Relaxed structures from a DFT study of these cases:
- bis(cyclopentadienyl)ruthenium adsorbed on bare NiSi(010), in the setting Pnma, whose b is the shortest axis
- the reaction RuCp2 → Ru(C5H5)* + C5H5* (RuCp2 = bis(cyclopentadienyl)ruthenium) on bare NiSi(010), in the setting Pnma, whose b is the shortest axis
- the reaction RuCp2 → C10H9Ru* + H* (by C-H scission; RuCp2 = bis(cyclopentadienyl)ruthenium) on bare NiSi(010), in the setting Pnma, whose b is the shortest axis

They can include metastable forms and reference structures, such as a clean host or a free molecule. Learned potentials proposed many of the starting structures, and made any amorphous part.

A slab (C10H10Ni40RuSi40), relaxed in r2SCAN+rVV10 with the first 32 atoms held:
101
Lattice="10.1792 0 0 0 11.0949 0 0 0 27.5" pbc="T T F"
Si 4.181 0.468 6
Si 9.271 0.468 6
Si 1.636 2.305 6
Si 6.726 2.305 6
Ni 5.048 3.819 6
Ni 10.138 3.819 6
Ni 2.504 4.502 6
Ni 7.593 4.502 6
Si 4.181 6.016 6
Si 9.271 6.016 6
Si 1.636 7.853 6
Si 6.726 7.853 6
Ni 5.048 9.367 6
Ni 10.138 9.367 6
Ni 2.504 10.049 6
Ni 7.593 10.049 6
Ni 2.586 1.046 7.674
Ni 7.676 1.046 7.674
Ni 0.041 1.728 7.674
Ni 5.131 1.728 7.674
Si 3.453 3.242 7.674
Si 8.543 3.242 7.674
Si 0.908 5.079 7.674
Si 5.998 5.079 7.674
Ni 2.586 6.593 7.674
Ni 7.676 6.593 7.674
Ni 0.041 7.276 7.674
Ni 5.131 7.276 7.674
Si 3.453 8.79 7.674
Si 8.543 8.79 7.674
Si 0.908 10.626 7.674
Si 5.998 10.626 7.674
Si 4.172 5.829 9.182
Si 9.265 5.832 9.178
Si 1.633 8.041 9.17
Si 6.722 8.048 9.175
Ni 10.099 9.469 9.336
Ni 2.508 10.148 9.324
Si 4.218 0.58 9.432
Si 1.587 2.228 9.388
Si 6.716 2.187 9.443
Ni 5.029 3.702 9.385
Ni 10.1 3.722 9.38
Ni 2.453 4.398 9.364
Ni 7.56 4.381 9.373
Ni 5.026 9.493 9.388
Ni 7.581 10.165 9.366
Si 9.266 0.588 9.455
Ni 2.56 6.611 10.573
Ni 7.677 6.628 10.574
Ni 0.037 7.26 10.58
Ni 5.125 7.264 10.59
Si 0.845 5.14 10.936
Si 5.977 5.176 10.869
Si 3.414 8.706 10.877
Si 8.526 8.719 10.888
Ni 2.587 1.063 11.049
Si 0.918 10.566 11.101
Si 3.429 3.254 11.162
Si 8.572 3.29 11.223
Si 6.059 10.601 11.204
Ni 7.683 1.101 11.258
Ni 0.04 1.651 11.298
Ni 5.102 1.667 11.343
Ni 2.479 4.928 12.446
Ni 5.017 8.984 12.441
Ni 4.965 4.17 12.512
Ni 7.537 4.967 12.452
Si 4.275 6.391 12.547
Si 9.37 6.37 12.518
Si 1.713 7.442 12.533
Si 6.797 7.477 12.532
Ni 10.111 8.926 12.478
Ni 2.41 9.685 12.55
Ni 7.58 9.699 12.588
Si 4.108 0.05 12.73
Si 1.627 2.657 12.742
Si 6.673 2.711 12.747
Ni 10.072 4.134 12.688
Si 9.369 0.042 12.851
H 1.93 10.984 13.654
Ru 9.609 1.936 14.132
C 2.857 0.377 14.172
C 2.376 1.833 14.267
H 3.227 2.443 14.616
C 7.006 2.373 14.637
H 7.382 0.143 14.855
C 7.768 1.141 15.031
H 5.99 2.398 15.08
H 7.743 4.499 15.073
C 7.896 3.438 15.228
C 1.29 1.772 15.321
C 2.632 10.96 15.559
H 1.171 2.699 15.884
H 3.049 10.035 15.937
C 8.724 1.448 16.031
C 1.671 0.609 16.146
C 8.79 2.887 16.12
H 9.213 0.742 16.682
H 9.47 3.446 16.746
H 1.243 0.388 17.117

A slab (C10H10Ni40RuSi40), relaxed in r2SCAN+rVV10 with the first 32 atoms held:
101
Lattice="10.1792 0 0 0 11.0949 0 0 0 27.5" pbc="T T F"
Si 4.181 0.468 6
Si 9.271 0.468 6
Si 1.636 2.305 6
Si 6.726 2.305 6
Ni 5.048 3.819 6
Ni 10.138 3.819 6
Ni 2.504 4.502 6
Ni 7.593 4.502 6
Si 4.181 6.016 6
Si 9.271 6.016 6
Si 1.636 7.853 6
Si 6.726 7.853 6
Ni 5.048 9.367 6
Ni 10.138 9.367 6
Ni 2.504 10.049 6
Ni 7.593 10.049 6
Ni 2.586 1.046 7.674
Ni 7.676 1.046 7.674
Ni 0.041 1.728 7.674
Ni 5.131 1.728 7.674
Si 3.453 3.242 7.674
Si 8.543 3.242 7.674
Si 0.908 5.079 7.674
Si 5.998 5.079 7.674
Ni 2.586 6.593 7.674
Ni 7.676 6.593 7.674
Ni 0.041 7.276 7.674
Ni 5.131 7.276 7.674
Si 3.453 8.79 7.674
Si 8.543 8.79 7.674
Si 0.908 10.626 7.674
Si 5.998 10.626 7.674
Si 9.269 5.831 9.183
Si 4.193 5.872 9.206
Si 1.648 8.024 9.196
Si 6.698 8.016 9.194
Ni 2.483 4.415 9.337
Ni 2.491 10.147 9.345
Si 4.161 0.584 9.429
Si 9.253 0.563 9.419
Si 1.639 2.204 9.431
Si 6.699 2.2 9.424
Ni 5.027 3.733 9.37
Ni 10.125 3.712 9.362
Ni 7.555 4.394 9.359
Ni 4.999 9.473 9.367
Ni 10.118 9.468 9.377
Ni 7.561 10.143 9.379
Ni 2.59 6.613 10.621
Ni 7.665 6.592 10.605
Ni 0.043 7.241 10.602
Ni 5.111 7.286 10.689
Si 0.902 5.14 10.9
Si 5.953 5.164 10.917
Si 8.507 8.676 10.871
Si 3.401 8.746 10.96
Ni 7.616 1.083 11.232
Ni 0.024 1.674 11.229
Si 3.472 3.334 11.159
Si 8.586 3.301 11.162
Si 1.06 10.517 11.186
Si 5.945 10.552 11.182
Ni 2.574 1.117 11.275
Ni 5.079 1.681 11.271
Ni 7.556 4.934 12.504
Ni 2.466 4.956 12.543
Si 1.669 7.379 12.546
Si 6.791 7.445 12.55
Ni 10.095 8.914 12.454
Ni 7.517 9.679 12.535
Si 9.237 11.075 12.479
Si 6.677 2.773 12.605
Ni 4.964 4.182 12.608
Ni 10.073 4.18 12.594
Si 4.284 6.406 12.642
Si 9.349 6.398 12.56
Ni 4.965 8.906 12.641
Si 1.604 2.758 12.662
Si 4.11 0.111 12.78
Ni 2.451 9.608 12.754
H 6.691 11.029 13.916
H 1.263 9.955 14.272
C 6.308 10.867 14.918
Ru 4.232 10.412 14.964
C 2.029 10.061 15.05
H 6.711 8.72 15.343
H 2.011 1.176 15.414
H 5.742 1.838 15.508
H 2.611 7.951 15.518
C 2.356 0.194 15.704
C 6.368 9.68 15.701
C 5.866 0.803 15.797
C 2.664 8.999 15.771
C 3.266 9.564 16.932
C 3.085 10.956 16.889
C 6.343 10.087 17.101
C 6.057 0.321 17.16
H 3.462 0.569 17.608
H 3.83 9.023 17.674
H 6.468 9.414 17.937
H 5.904 0.912 18.052

A slab (C10H10Ni40RuSi40), relaxed in r2SCAN+rVV10 with the first 32 atoms held:
101
Lattice="10.1792 0 0 0 11.0949 0 0 0 27.5" pbc="T T F"
Si 4.181 0.468 6
Si 9.271 0.468 6
Si 1.636 2.305 6
Si 6.726 2.305 6
Ni 5.048 3.819 6
Ni 10.138 3.819 6
Ni 2.504 4.502 6
Ni 7.593 4.502 6
Si 4.181 6.016 6
Si 9.271 6.016 6
Si 1.636 7.853 6
Si 6.726 7.853 6
Ni 5.048 9.367 6
Ni 10.138 9.367 6
Ni 2.504 10.049 6
Ni 7.593 10.049 6
Ni 2.586 1.046 7.674
Ni 7.676 1.046 7.674
Ni 0.041 1.728 7.674
Ni 5.131 1.728 7.674
Si 3.453 3.242 7.674
Si 8.543 3.242 7.674
Si 0.908 5.079 7.674
Si 5.998 5.079 7.674
Ni 2.586 6.593 7.674
Ni 7.676 6.593 7.674
Ni 0.041 7.276 7.674
Ni 5.131 7.276 7.674
Si 3.453 8.79 7.674
Si 8.543 8.79 7.674
Si 0.908 10.626 7.674
Si 5.998 10.626 7.674
Si 4.184 5.841 9.184
Si 9.266 5.846 9.188
Si 1.634 8.03 9.187
Si 6.717 8.025 9.194
Ni 2.469 4.404 9.345
Si 4.161 0.574 9.417
Si 9.264 0.576 9.428
Si 1.616 2.21 9.409
Si 6.715 2.204 9.421
Ni 5.031 3.719 9.364
Ni 10.112 3.721 9.372
Ni 7.561 4.403 9.352
Ni 5.007 9.478 9.389
Ni 10.111 9.475 9.372
Ni 2.481 10.15 9.376
Ni 7.581 10.151 9.354
Ni 2.579 6.601 10.599
Ni 7.668 6.607 10.621
Ni 0.035 7.258 10.612
Ni 5.112 7.26 10.615
Si 0.878 5.157 10.903
Si 5.968 5.158 10.904
Si 3.377 8.705 10.949
Si 8.506 8.707 10.898
Ni 2.538 1.128 11.226
Ni 5.091 1.685 11.235
Si 3.499 3.341 11.162
Si 8.572 3.323 11.172
Si 1.004 10.52 11.211
Si 6.09 10.553 11.166
Ni 7.643 1.115 11.252
Ni 0 1.666 11.264
Ni 2.465 4.965 12.521
Ni 7.547 4.951 12.523
Ni 5.031 8.936 12.466
Ni 10.091 8.907 12.503
Si 4.108 11.064 12.473
Si 1.579 2.8 12.587
Si 6.675 2.77 12.642
Ni 4.977 4.2 12.61
Ni 10.053 4.212 12.608
Si 4.276 6.42 12.577
Si 9.338 6.433 12.576
Si 1.681 7.378 12.552
Si 6.804 7.433 12.583
Ni 7.53 9.647 12.628
Si 9.222 11.083 12.594
Ni 2.423 9.6 12.761
H 0.953 0.969 14.993
H 1.212 9.381 15.112
C 1.869 0.432 15.192
C 2.018 10.097 15.189
C 3.15 1.01 15.447
H 3.374 2.066 15.475
C 3.391 9.798 15.509
H 3.825 8.812 15.578
C 4.088 11.04 15.646
H 5.143 0.059 15.846
Ru 2.529 10.913 17.163
H 0.211 0.974 18.51
H 0.472 9.386 18.561
C 1.12 0.429 18.71
C 1.259 10.103 18.737
C 2.4 1.002 18.983
H 2.626 2.056 19.029
C 2.623 9.797 19.033
H 3.045 8.808 19.123
C 3.328 11.029 19.184
H 4.378 0.041 19.407

A slab (C10H10Ni40RuSi40), relaxed in r2SCAN+rVV10 with the first 32 atoms held:
101
Lattice="10.1792 0 0 0 11.0949 0 0 0 27.5" pbc="T T F"
Si 4.181 0.468 6
Si 9.271 0.468 6
Si 1.636 2.305 6
Si 6.726 2.305 6
Ni 5.048 3.819 6
Ni 10.138 3.819 6
Ni 2.504 4.502 6
Ni 7.593 4.502 6
Si 4.181 6.016 6
Si 9.271 6.016 6
Si 1.636 7.853 6
Si 6.726 7.853 6
Ni 5.048 9.367 6
Ni 10.138 9.367 6
Ni 2.504 10.049 6
Ni 7.593 10.049 6
Ni 2.586 1.046 7.674
Ni 7.676 1.046 7.674
Ni 0.041 1.728 7.674
Ni 5.131 1.728 7.674
Si 3.453 3.242 7.674
Si 8.543 3.242 7.674
Si 0.908 5.079 7.674
Si 5.998 5.079 7.674
Ni 2.586 6.593 7.674
Ni 7.676 6.593 7.674
Ni 0.041 7.276 7.674
Ni 5.131 7.276 7.674
Si 3.453 8.79 7.674
Si 8.543 8.79 7.674
Si 0.908 10.626 7.674
Si 5.998 10.626 7.674
Si 4.177 5.851 9.205
Si 9.272 5.863 9.203
Si 1.637 8.002 9.207
Si 6.724 8.011 9.202
Ni 10.127 3.737 9.328
Ni 7.564 4.421 9.347
Si 9.254 0.546 9.386
Si 4.155 0.56 9.409
Si 1.637 2.217 9.403
Si 6.723 2.208 9.438
Ni 5.025 3.722 9.381
Ni 2.47 4.393 9.379
Ni 5.025 9.468 9.381
Ni 10.111 9.452 9.359
Ni 2.484 10.132 9.369
Ni 7.58 10.143 9.353
Ni 2.576 6.578 10.655
Ni 7.677 6.628 10.657
Ni 0.042 7.253 10.655
Ni 5.132 7.259 10.659
Si 0.868 5.126 10.924
Si 5.968 5.164 10.895
Si 3.415 8.682 10.91
Si 8.533 8.744 10.915
Ni 0.03 1.704 11.108
Si 8.607 3.309 11.113
Ni 2.527 1.076 11.224
Ni 5.083 1.703 11.201
Si 3.365 3.252 11.222
Si 0.875 10.583 11.156
Si 6.137 10.579 11.152
Ni 7.704 1.12 11.281
Ni 7.564 4.883 12.446
Si 4.165 11.092 12.447
Ni 4.949 4.128 12.536
Ni 2.407 4.842 12.544
Si 4.214 6.332 12.55
Ni 5.061 8.989 12.462
Ni 10.107 8.991 12.502
Si 6.669 2.743 12.556
Ni 10.045 4.175 12.616
Si 9.317 6.428 12.595
Si 1.685 7.457 12.577
Si 6.902 7.61 12.583
Ni 2.442 9.678 12.586
Ni 7.656 9.831 12.615
Si 9.372 0.302 12.886
Si 1.409 2.534 12.854
H 1.748 10.898 13.646
H 8.811 3.903 14.349
C 1.732 10.966 14.733
Ru 0.389 1.5 14.882
H 3.352 1.346 15.132
C 9.206 3.257 15.13
H 7.636 1.673 15.266
H 0.085 9.606 15.328
C 2.53 0.753 15.512
C 8.561 2.091 15.633
C 0.84 10.322 15.626
H 0.924 4.26 15.746
C 0.21 3.464 15.897
C 9.274 1.668 16.803
C 2.367 0.34 16.901
C 0.211 2.504 16.959
C 1.357 10.521 16.968
H 9.019 0.824 17.423
H 2.927 0.747 17.732
H 0.971 2.407 17.717
H 0.946 10.073 17.862

A slab (C10H10Ni40RuSi40), relaxed in r2SCAN+rVV10 with the first 32 atoms held:
101
Lattice="10.1792 0 0 0 11.0949 0 0 0 27.5" pbc="T T F"
Si 4.181 0.468 6
Si 9.271 0.468 6
Si 1.636 2.305 6
Si 6.726 2.305 6
Ni 5.048 3.819 6
Ni 10.138 3.819 6
Ni 2.504 4.502 6
Ni 7.593 4.502 6
Si 4.181 6.016 6
Si 9.271 6.016 6
Si 1.636 7.853 6
Si 6.726 7.853 6
Ni 5.048 9.367 6
Ni 10.138 9.367 6
Ni 2.504 10.049 6
Ni 7.593 10.049 6
Ni 2.586 1.046 7.674
Ni 7.676 1.046 7.674
Ni 0.041 1.728 7.674
Ni 5.131 1.728 7.674
Si 3.453 3.242 7.674
Si 8.543 3.242 7.674
Si 0.908 5.079 7.674
Si 5.998 5.079 7.674
Ni 2.586 6.593 7.674
Ni 7.676 6.593 7.674
Ni 0.041 7.276 7.674
Ni 5.131 7.276 7.674
Si 3.453 8.79 7.674
Si 8.543 8.79 7.674
Si 0.908 10.626 7.674
Si 5.998 10.626 7.674
Si 4.174 5.842 9.186
Si 9.271 5.844 9.192
Si 1.635 8.02 9.19
Si 6.724 8.033 9.186
Ni 10.106 9.465 9.343
Si 4.165 0.577 9.428
Si 9.256 0.576 9.43
Si 1.614 2.198 9.423
Si 6.713 2.196 9.43
Ni 5.029 3.714 9.373
Ni 10.118 3.72 9.362
Ni 2.466 4.396 9.354
Ni 7.565 4.394 9.372
Ni 5.014 9.476 9.365
Ni 2.482 10.149 9.377
Ni 7.574 10.155 9.364
Ni 2.575 6.598 10.62
Ni 7.671 6.618 10.606
Ni 0.038 7.261 10.62
Ni 5.123 7.263 10.605
Si 0.869 5.151 10.915
Si 5.961 5.172 10.891
Si 3.413 8.697 10.902
Si 8.521 8.718 10.9
Ni 2.528 1.1 11.25
Si 3.489 3.318 11.161
Si 8.605 3.321 11.177
Si 0.92 10.541 11.164
Si 6.054 10.547 11.175
Ni 7.639 1.103 11.265
Ni 5.085 1.671 11.268
Ni 10.178 1.663 11.267
Ni 2.468 4.944 12.515
Ni 7.549 4.958 12.477
Ni 5.006 8.912 12.498
Ni 10.09 8.909 12.531
Si 1.594 2.777 12.614
Si 6.672 2.788 12.603
Ni 4.969 4.212 12.597
Ni 10.067 4.219 12.646
Si 4.259 6.436 12.572
Si 9.341 6.445 12.574
Si 1.711 7.428 12.582
Si 6.805 7.438 12.572
Ni 2.404 9.654 12.6
Ni 7.525 9.652 12.613
Si 4.098 11.07 12.561
Si 9.221 11.091 12.661
H 6.306 0.366 14.214
H 9.186 2.908 14.209
H 4.658 2.333 15.097
C 6.133 0.646 15.244
H 7.564 4.834 15.215
C 8.979 3.095 15.257
C 5.27 1.689 15.712
C 8.11 4.099 15.79
H 0.008 1.5 16.256
Ru 7.332 2.125 16.324
C 9.507 2.334 16.341
H 7.44 10.298 16.339
C 6.741 0.025 16.372
C 5.353 1.713 17.136
C 8.107 3.96 17.208
C 6.26 0.685 17.543
C 8.967 2.869 17.55
H 4.827 2.391 17.79
H 7.55 4.571 17.903
H 9.167 2.509 18.547
H 6.537 0.453 18.56

A slab (C10H10Ni40RuSi40), relaxed in r2SCAN+rVV10 with the first 32 atoms held:
101
Lattice="10.1792 0 0 0 11.0949 0 0 0 27.5" pbc="T T F"
Si 4.181 0.468 6
Si 9.271 0.468 6
Si 1.636 2.305 6
Si 6.726 2.305 6
Ni 5.048 3.819 6
Ni 10.138 3.819 6
Ni 2.504 4.502 6
Ni 7.593 4.502 6
Si 4.181 6.016 6
Si 9.271 6.016 6
Si 1.636 7.853 6
Si 6.726 7.853 6
Ni 5.048 9.367 6
Ni 10.138 9.367 6
Ni 2.504 10.049 6
Ni 7.593 10.049 6
Ni 2.586 1.046 7.674
Ni 7.676 1.046 7.674
Ni 0.041 1.728 7.674
Ni 5.131 1.728 7.674
Si 3.453 3.242 7.674
Si 8.543 3.242 7.674
Si 0.908 5.079 7.674
Si 5.998 5.079 7.674
Ni 2.586 6.593 7.674
Ni 7.676 6.593 7.674
Ni 0.041 7.276 7.674
Ni 5.131 7.276 7.674
Si 3.453 8.79 7.674
Si 8.543 8.79 7.674
Si 0.908 10.626 7.674
Si 5.998 10.626 7.674
Si 4.179 5.84 9.19
Si 9.266 5.843 9.187
Si 1.634 8.028 9.186
Si 6.723 8.024 9.189
Si 4.163 0.576 9.426
Si 9.254 0.577 9.425
Si 1.619 2.192 9.434
Si 6.707 2.197 9.43
Ni 5.026 3.715 9.369
Ni 10.118 3.715 9.374
Ni 2.473 4.389 9.375
Ni 7.559 4.397 9.352
Ni 5.015 9.469 9.353
Ni 10.104 9.471 9.353
Ni 2.483 10.154 9.371
Ni 7.573 10.15 9.371
Ni 2.583 6.612 10.608
Ni 7.667 6.605 10.614
Ni 0.034 7.266 10.608
Ni 5.124 7.26 10.617
Si 0.875 5.173 10.889
Si 5.967 5.157 10.9
Si 3.421 8.709 10.905
Si 8.507 8.705 10.903
Si 3.482 3.305 11.186
Si 8.573 3.313 11.165
Si 0.95 10.539 11.167
Si 6.035 10.54 11.165
Ni 2.534 1.101 11.278
Ni 7.625 1.101 11.262
Ni 5.082 1.665 11.258
Ni 10.174 1.665 11.261
Ni 2.452 4.949 12.493
Ni 7.553 4.949 12.509
Ni 5.006 8.902 12.519
Ni 10.095 8.9 12.516
Si 6.668 2.774 12.626
Ni 4.971 4.207 12.605
Ni 10.051 4.235 12.588
Si 4.252 6.427 12.572
Si 9.336 6.453 12.571
Si 1.716 7.427 12.58
Si 6.8 7.422 12.581
Ni 2.417 9.649 12.615
Ni 7.502 9.644 12.613
Si 4.124 11.06 12.597
Si 9.205 11.054 12.58
Si 1.551 2.776 12.657
H 3.673 2.289 14.114
H 9.434 2.137 14.212
C 3.448 2.403 15.163
C 9.646 2.258 15.263
H 3.311 4.623 15.399
H 9.606 4.482 15.51
H 3.452 0.289 15.889
C 3.298 3.644 15.853
H 9.836 0.146 15.971
C 9.729 3.503 15.952
C 3.369 1.342 16.111
C 9.848 1.201 16.196
Ru 1.476 2.46 16.216
C 3.163 3.35 17.241
C 9.959 3.216 17.33
C 3.205 1.929 17.401
C 10.031 1.796 17.481
H 3.042 4.074 18.032
H 10.063 3.944 18.12
H 3.117 1.393 18.334
H 0.024 1.265 18.405

A slab (C10H10Ni40RuSi40, net moment 0.9 μB), relaxed in r2SCAN+rVV10 with the first 32 atoms held:
101
Lattice="10.1792 0 0 0 11.0949 0 0 0 27.5" pbc="T T F"
Si 4.181 0.468 6
Si 9.271 0.468 6
Si 1.636 2.305 6
Si 6.726 2.305 6
Ni 5.048 3.819 6
Ni 10.138 3.819 6
Ni 2.504 4.502 6
Ni 7.593 4.502 6
Si 4.181 6.016 6
Si 9.271 6.016 6
Si 1.636 7.853 6
Si 6.726 7.853 6
Ni 5.048 9.367 6
Ni 10.138 9.367 6
Ni 2.504 10.049 6
Ni 7.593 10.049 6
Ni 2.586 1.046 7.674
Ni 7.676 1.046 7.674
Ni 0.041 1.728 7.674
Ni 5.131 1.728 7.674
Si 3.453 3.242 7.674
Si 8.543 3.242 7.674
Si 0.908 5.079 7.674
Si 5.998 5.079 7.674
Ni 2.586 6.593 7.674
Ni 7.676 6.593 7.674
Ni 0.041 7.276 7.674
Ni 5.131 7.276 7.674
Si 3.453 8.79 7.674
Si 8.543 8.79 7.674
Si 0.908 10.626 7.674
Si 5.998 10.626 7.674
Si 4.17 5.816 9.182
Si 9.263 5.816 9.165
Si 1.643 8.042 9.159
Si 6.71 8.045 9.176
Ni 10.101 9.455 9.326
Ni 2.509 10.15 9.324
Si 9.258 0.549 9.39
Si 4.179 0.606 9.447
Si 1.612 2.2 9.418
Ni 5.018 3.698 9.397
Ni 10.108 3.71 9.382
Ni 2.448 4.386 9.367
Ni 7.562 4.372 9.388
Ni 5.023 9.509 9.403
Ni 7.565 10.162 9.378
Si 6.723 2.195 9.461
Ni 0.039 7.262 10.537
Ni 2.566 6.613 10.564
Ni 7.669 6.614 10.569
Ni 5.119 7.257 10.592
Si 0.848 5.159 10.92
Si 5.973 5.159 10.882
Si 3.413 8.703 10.875
Si 8.519 8.693 10.86
Ni 0.058 1.599 11.139
Si 0.983 10.532 11.105
Ni 2.577 1.066 11.179
Si 3.326 3.254 11.217
Si 6.004 10.647 11.221
Ni 7.677 1.108 11.273
Ni 5.085 1.708 11.315
Si 8.666 3.323 11.262
Ni 5 8.996 12.444
Ni 4.948 4.139 12.509
Ni 2.438 4.977 12.491
Ni 7.556 4.969 12.466
Si 4.273 6.368 12.541
Si 9.322 6.509 12.522
Si 6.752 7.449 12.534
Ni 10.117 8.887 12.455
Ni 7.534 9.666 12.537
Si 1.716 7.389 12.561
Ni 2.408 9.616 12.57
Si 9.328 11.047 12.643
Si 4.055 0.088 12.748
Ni 10.093 4.361 12.749
Si 6.663 2.705 12.8
Si 1.429 2.615 12.973
Ru 9.151 2.098 13.511
H 3.58 2.763 13.902
H 2.376 0.013 14.331
C 2.751 2.145 14.337
C 3.27 0.692 14.415
H 7.298 0.11 14.757
C 6.959 2.357 14.773
C 7.736 1.088 14.922
C 8.028 3.346 15.111
H 7.881 4.418 15.081
H 6.002 2.436 15.311
C 8.986 1.303 15.559
C 9.181 2.717 15.637
C 3.757 0.55 15.809
C 2.658 2.556 15.757
H 9.659 0.545 15.93
H 10.035 3.216 16.068
H 2.296 3.524 16.078
H 4.262 10.765 16.186
C 3.316 1.63 16.562
H 3.474 1.743 17.628

A slab (C10H10Ni40RuSi40), relaxed in r2SCAN+rVV10 with the first 32 atoms held:
101
Lattice="10.1792 0 0 0 11.0949 0 0 0 27.5" pbc="T T F"
Si 4.181 0.468 6
Si 9.271 0.468 6
Si 1.636 2.305 6
Si 6.726 2.305 6
Ni 5.048 3.819 6
Ni 10.138 3.819 6
Ni 2.504 4.502 6
Ni 7.593 4.502 6
Si 4.181 6.016 6
Si 9.271 6.016 6
Si 1.636 7.853 6
Si 6.726 7.853 6
Ni 5.048 9.367 6
Ni 10.138 9.367 6
Ni 2.504 10.049 6
Ni 7.593 10.049 6
Ni 2.586 1.046 7.674
Ni 7.676 1.046 7.674
Ni 0.041 1.728 7.674
Ni 5.131 1.728 7.674
Si 3.453 3.242 7.674
Si 8.543 3.242 7.674
Si 0.908 5.079 7.674
Si 5.998 5.079 7.674
Ni 2.586 6.593 7.674
Ni 7.676 6.593 7.674
Ni 0.041 7.276 7.674
Ni 5.131 7.276 7.674
Si 3.453 8.79 7.674
Si 8.543 8.79 7.674
Si 0.908 10.626 7.674
Si 5.998 10.626 7.674
Si 4.179 5.857 9.205
Si 9.264 5.868 9.2
Si 1.627 8.019 9.189
Si 6.739 7.987 9.216
Ni 5.025 9.443 9.33
Si 4.154 0.547 9.395
Si 9.268 0.585 9.443
Si 1.604 2.202 9.417
Si 6.711 2.21 9.428
Ni 5.024 3.728 9.387
Ni 10.118 3.726 9.366
Ni 2.461 4.408 9.351
Ni 7.564 4.406 9.375
Ni 10.107 9.471 9.367
Ni 2.476 10.141 9.367
Ni 7.589 10.137 9.373
Ni 2.569 6.615 10.62
Ni 5.139 7.264 10.649
Ni 7.694 6.588 10.707
Ni 0.042 7.269 10.658
Si 0.86 5.146 10.905
Si 5.975 5.162 10.926
Si 3.428 8.704 10.898
Si 8.516 8.701 10.907
Si 3.397 3.291 11.13
Si 8.616 3.262 11.125
Si 6.024 10.537 11.114
Ni 2.541 1.089 11.222
Ni 7.643 1.061 11.224
Ni 5.03 1.657 11.211
Si 0.931 10.573 11.161
Ni 0.06 1.677 11.321
Si 6.546 2.698 12.519
Ni 4.906 4.168 12.548
Ni 7.618 4.809 12.479
Ni 2.438 4.94 12.482
Ni 5.023 8.93 12.511
Ni 10.087 9.001 12.51
Ni 10.111 4.102 12.631
Si 9.4 6.341 12.594
Si 4.229 6.409 12.567
Si 1.686 7.464 12.571
Si 6.83 7.477 12.646
Ni 2.419 9.674 12.587
Ni 7.507 9.701 12.569
Si 4.141 11.065 12.558
Si 9.212 0.061 12.672
Si 1.693 2.707 12.854
Ru 8.547 2.201 13.597
H 3.602 2.108 14.027
C 2.617 2.245 14.516
H 2.107 0.062 14.883
H 7.201 0.172 15.303
C 2.273 1.043 15.311
H 6.143 2.649 15.309
H 3.018 4.34 15.297
C 7.753 1.098 15.367
C 7.196 2.408 15.352
C 9.171 1.232 15.523
C 2.757 3.318 15.536
C 8.266 3.349 15.489
H 8.165 4.423 15.52
H 9.875 0.422 15.618
C 9.485 2.62 15.601
H 0.285 3.047 15.748
C 2.241 1.376 16.626
C 2.545 2.785 16.766
H 2.024 0.704 17.446
H 2.593 3.319 17.706

A slab (C10H10Ni40RuSi40), relaxed in r2SCAN+rVV10 with the first 32 atoms held:
101
Lattice="10.1792 0 0 0 11.0949 0 0 0 27.5" pbc="T T F"
Si 4.181 0.468 6
Si 9.271 0.468 6
Si 1.636 2.305 6
Si 6.726 2.305 6
Ni 5.048 3.819 6
Ni 10.138 3.819 6
Ni 2.504 4.502 6
Ni 7.593 4.502 6
Si 4.181 6.016 6
Si 9.271 6.016 6
Si 1.636 7.853 6
Si 6.726 7.853 6
Ni 5.048 9.367 6
Ni 10.138 9.367 6
Ni 2.504 10.049 6
Ni 7.593 10.049 6
Ni 2.586 1.046 7.674
Ni 7.676 1.046 7.674
Ni 0.041 1.728 7.674
Ni 5.131 1.728 7.674
Si 3.453 3.242 7.674
Si 8.543 3.242 7.674
Si 0.908 5.079 7.674
Si 5.998 5.079 7.674
Ni 2.586 6.593 7.674
Ni 7.676 6.593 7.674
Ni 0.041 7.276 7.674
Ni 5.131 7.276 7.674
Si 3.453 8.79 7.674
Si 8.543 8.79 7.674
Si 0.908 10.626 7.674
Si 5.998 10.626 7.674
Si 4.183 5.84 9.183
Si 9.262 5.844 9.185
Si 1.633 8.034 9.178
Si 6.716 8.036 9.193
Ni 10.104 9.468 9.349
Ni 2.492 10.145 9.34
Si 4.185 0.559 9.396
Si 1.602 2.228 9.396
Si 6.723 2.188 9.434
Ni 5.04 3.715 9.36
Ni 10.107 3.722 9.375
Ni 2.464 4.41 9.353
Ni 7.562 4.396 9.356
Ni 5.007 9.483 9.401
Ni 7.578 10.162 9.377
Si 9.275 0.585 9.466
Ni 2.572 6.608 10.583
Ni 7.669 6.615 10.616
Ni 0.033 7.255 10.597
Ni 5.111 7.266 10.613
Si 0.863 5.15 10.915
Si 5.963 5.171 10.894
Si 3.378 8.715 10.934
Si 8.516 8.722 10.896
Ni 2.59 1.102 11.108
Si 3.488 3.31 11.139
Si 0.958 10.531 11.142
Ni 5.097 1.685 11.21
Si 8.587 3.306 11.168
Si 6.044 10.587 11.202
Ni 7.661 1.097 11.279
Ni 0.037 1.674 11.32
Ni 7.552 4.927 12.486
Ni 2.478 4.954 12.476
Si 9.336 6.412 12.547
Si 1.673 7.401 12.534
Si 6.81 7.518 12.547
Ni 10.089 8.927 12.475
Ni 5.011 8.977 12.46
Si 1.662 2.791 12.646
Si 6.659 2.76 12.596
Ni 4.97 4.19 12.583
Ni 10.063 4.172 12.637
Si 4.278 6.416 12.57
Ni 7.576 9.736 12.604
Si 4.087 0.077 12.656
Ni 2.407 9.619 12.716
Si 9.309 0.104 12.813
H 1.504 0.314 13.493
Ru 0.42 1.591 14.229
C 2.206 0.121 14.375
C 3.608 0.651 14.506
H 3.769 1.724 14.592
H 9.129 4.148 14.884
C 2.165 9.981 15.04
H 1.283 9.363 15.14
H 7.807 1.825 15.151
C 9.537 3.238 15.306
C 4.245 10.834 15.45
C 8.82 2.009 15.476
C 3.413 9.784 15.721
H 5.265 10.943 15.792
C 0.639 3.091 15.925
H 1.414 3.842 15.957
C 9.658 1.101 16.185
H 3.661 8.91 16.306
C 0.722 1.773 16.433
H 9.406 0.096 16.484
H 1.583 1.337 16.919
